crystal; symmetry; system; functional; remark; result
trigonal Ta2C (tantalum hemicarbide); P-3m1; germanium dopant on a tantalum site, chemical-potential range limited by precipitation of the pure elements or by vacancies forming spontaneously, without other compounds as competing phases; PBEsol on r²SCAN geometries; not checked against measurements; "Ge impurity formation energy in the Ta-rich limit, referenced to bulk Ge 3.18 eV; Ge impurity formation energy in the C-rich limit, referenced to bulk Ge 2.18 eV"
additional iridium atom in the amorphous Hf2Si2O5N2 matrix; -; charge state q = 0, lowest-energy site per supercell, averaged over supercells; r²SCAN+rVV10 on r²SCAN geometries; "not checked against measurements; a learned potential made the glass"; "insertion energy relative to bulk Ir 2.70 eV; solution energy relative to an isolated Ir atom -4.88 eV"
hexagonal VN (vanadium nitride); P-6m2; silver interstitial defect; RPBE on r²SCAN geometries; "not checked against measurements; it pushes an atom of V off its site"; heat of solution of Ag from bulk silver 14.48 eV
cubic OsAl; Pm-3m; tin dopant on an aluminum site, chemical-potential range limited by precipitation of the pure elements or by vacancies forming spontaneously, without other compounds as competing phases; DFT-r2SCAN; not checked against measurements; "Sn impurity formation energy in the Os-rich limit, referenced to bulk Sn 1.03 eV; Sn impurity formation energy in the Al-rich limit, referenced to bulk Sn 1.92 eV"
an extra Co atom in amorphous La2O3; -; charge +3, Fermi level at mid-gap, mean over cells' lowest sites; DFT-r2SCAN; "not checked against measurements; a learned potential made the glass; charge or spin leaves the guest in some cells; an electronic state is unsure; the glass settled further in some cells"; "insertion energy relative to bulk Co 1.89 eV; solution energy relative to an isolated Co atom -2.73 eV"
additional lanthanum atom in the amorphous Ni50Ta50 matrix; -; initial guess: largest voids, structure relaxed, mean across sites; RPBE on r²SCAN geometries; "not checked against measurements; a learned potential made the glass"; "insertion energy relative to bulk La 2.50 eV; saddle-point solution energy of the lowest-barrier hop vs. bulk La 4.15 eV"
hexagonal ZrB2 (zirconium diboride); P6/mmm; silicon interstitial defect; DFT-r2SCAN; "not checked against measurements; may not be converged with the cell's size; it pushes an atom of B off its site"; heat of solution of Si from bulk silicon 7.37 eV
cubic HfC (hafnium carbide); Fm-3m; chlorine trapped by the hafnium vacancy, V_Hf-trapped Cl, 5 Hf/5 C coordination, host C relaxed away from lattice sites, V_Hf formation counted, referenced to Cl2(g) and pure Hf; r²SCAN+rVV10 on rescaled r²SCAN geometries; not checked against measurements; "dissolution energy neglecting zero-point vibrations 6.99 eV; solution energy E_sol with r²SCAN ZPE 7.03 eV"
tetragonal Ru2Al3; I4/mmm; phosphorus trapped by the ruthenium vacancy, P with 4 Ru and 5 Al neighbors, one Al leaving its site to form the antisite Al_Ru, incl. vacancy formation, μ_P from P2(g), μ_Ru from pure Ru; DFT-r2SCAN; not checked against measurements; "dissolution energy neglecting zero-point vibrations -0.08 eV; heat of solution with zero-point correction -0.04 eV"
tetragonal Ta4N5; I4/m; osmium dopant on a tantalum site; DFT-r2SCAN; not checked against measurements; dissolution energy of Os with elemental bulk Os and Ta as reference states 4.61 eV
an extra Mo atom in amorphous Al3O3N; -; charge +4, Fermi level at mid-gap, mean over cells' lowest sites; DFT-r2SCAN; "not checked against measurements; a learned potential made the glass; the glass settled further in some cells"; "insertion energy relative to bulk Mo 5.22 eV; solution energy relative to an isolated Mo atom -0.40 eV"
additional vanadium atom in the amorphous Si3N4 matrix; -; q = +4, midgap Fermi level, mean over the most stable site in each supercell; HSE06 on r²SCAN geometries; "not checked against measurements; a learned potential made the glass; charge or spin leaves the guest in some cells; the guest binds to a flaw of the glass in some cells"; solution energy relative to an isolated V atom 0.01 eV